First-principles data

Compound; Space group; Case; Method; Remark; Result
BaLu2S4; Fd-3m; -; r²SCAN+D3(BJ)-ATM; -; m_h* (harmonic average over directions) 0.890 m₀
Hf3S5Se5Sn2; P3m1; -; r²SCAN+D3(BJ); -; m_h* (harmonic average over directions) 0.290 m₀
GeMgO3SZn2; Pmm2; -; LDA; doubtful; m_h* (harmonic average over directions) 0.929 m₀
F6NaRb2Tl; R-3; -; r2SCAN; doubtful; m_h* (harmonic average over directions) 6.951 m₀
NaLi2BiBr6; R-3; -; r2SCAN; -; m_h* (harmonic average over directions) 2.190 m₀
ordered Mg0.2Zn0.8Te; I-4; -; r²SCAN+D4; -; m_h* (harmonic average over directions) 0.268 m₀
Cd2Mg3S6Zn; P1; -; r2SCAN; -; "m_h* (harmonic average over directions) 0.633 m₀; isotropic shear modulus μ (Hill approximation) 21.31 GPa; Young's modulus (Voigt–Reuss–Hill average) 57.40 GPa; Poisson's ratio (Hill) 0.347; polycrystalline longitudinal elastic wave velocity v_l 5.211 km/s"
AuLi2NaO; P4/mmm; -; PBEsol; -; "m_h* (harmonic average over directions) 0.341 m₀; isotropic shear modulus μ (Hill approximation) 26.80 GPa; Young's modulus (Voigt–Reuss–Hill average) 67.49 GPa; c11 79.12 GPa; c12 52.84 GPa"
YRhTe; F-43m; -; OFR2; -; m_h* (harmonic average over directions) 0.164 m₀
Y2TeH4; R-3m; -; PBEsol; -; "m_h* (harmonic average over directions) 0.105 m₀; isotropic shear modulus μ (Hill approximation) 58.54 GPa; Young's modulus (Voigt–Reuss–Hill average) 141.5 GPa; c11 174.6 GPa; c12 41.61 GPa"
CsRbLiGaH6; P3m1; -; r²SCAN+SOC; -; m_h* (harmonic average over directions) 0.896 m₀
Al2InNP2; P3m1; -; r²SCAN+SOC; -; m_h* (harmonic average over directions) 0.324 m₀
AgSe4Sr2Y; P2/m; -; LDA; -; m_h* (harmonic average over directions) 0.481 m₀
Cd2HgZnSe2S2; Pmm2; -; PBEsol; -; "m_h* (harmonic average over directions) 0.136 m₀; isotropic shear modulus μ (Hill approximation) 18.68 GPa; Young's modulus (Voigt–Reuss–Hill average) 50.70 GPa; highest zone-center phonon frequency of the computed cell 293.1 cm-1; E_mix (ref. Cd2HgZnSe4 and Cd2HgZnS4, both Pmm2) 8.150 meV per atom; Poisson's ratio (Hill) 0.357"
KNa2N9; C2/m; -; rev-vdW-DF2; -; m_h* (harmonic average over directions) 2.323 m₀
CdIn2TeSSe2; P1; -; BLYP+D3(BJ); -; m_h* (harmonic average over directions) 0.204 m₀
CdKNaS4Sn; I-4; -; r2SCAN; -; "m_h* (harmonic average over directions) 0.951 m₀; highest zone-center phonon frequency of the computed cell 356.3 cm-1"
Rb2Cd2SnTe4; C2/m; -; mTASK; doubtful; m_h* (harmonic average over directions) 0.779 m₀
Ca2F8Si; C2/m; -; HSE06; doubtful; m_h* (harmonic average over directions) 3.293 m₀
Cs2K3RbS2Se3Te; P1; -; LDA; -; "m_h* (harmonic average over directions) 3.228 m₀; E_mix (ref. Rb3K3TeS2Se3 and Cs3K3TeS2Se3, both R3) 0.227 meV per atom"
CeSnO4; P4/nmm; 2 + 2 superlattice; mTASK; -; m_h* (harmonic average over directions) 1.241 m₀
OPdRb2Se; Imm2; -; TASK; -; m_h* (harmonic average over directions) 1.589 m₀
CsNbRb2Se3Te; Cm; -; LDA; -; m_h* (harmonic average over directions) 2.333 m₀
BrCa4ClP2; P2/m; -; GAM; -; "m_h* (harmonic average over directions) 0.859 m₀; isotropic shear modulus μ (Hill approximation) 19.87 GPa; Young's modulus (Voigt–Reuss–Hill average) 50.11 GPa; Poisson's ratio (Hill) 0.261; polycrystalline longitudinal elastic wave velocity v_l 4.876 km/s"
Ag2Ca2F2SeTe; P4mm; -; TASK; doubtful; m_h* (harmonic average over directions) 0.734 m₀
Cd5In2S8; I-4m2; -; PBEsol+D3; -; m_h* (harmonic average over directions) 0.480 m₀
F6FeRb; R-3m; -; PBEsol; doubtful; m_h* (harmonic average over directions) 4.497 m₀
Ba2NbO6Tl; I4/m; -; rVV10; doubtful; m_h* (harmonic average over directions) 0.990 m₀
Mg2YNbO6; R3; -; WC; doubtful; m_h* (harmonic average over directions) 3.910 m₀
F5GaLi2; P4/mmm; -; HISS; doubtful; m_h* (harmonic average over directions) 2.570 m₀
Cd2SSe2TeZn2; Cm; -; r2SCAN; doubtful; m_h* (harmonic average over directions) 0.298 m₀
half-Heusler NbIrGe; F-43m; -; TASK; -; m_h* (harmonic average over directions) 0.621 m₀